Formula	Symmetry	Case	Theory	Result
Re1 Se4 Sn1	C2/m	-	rVV10	formation energy from the elements -0.15 eV/atom
Au2 Bi2 O2 S1 Se1	P4mm	keeping the Ag2Bi2O2SSe lattice	HSE06+D3	calculated minimum vertical band gap 1.050 eV
MnSeO4 (manganese selenate)	Cmcm	-2.25% isotropic strain within the (001) plane	r2SCAN	d_max from O to its first coordination shell 1.674 Å; lattice strain Δd/d0 of the (001) planes 2.585 %
MnGa2S2Se2	P1	-	PBEsol	bulk modulus B 40 GPa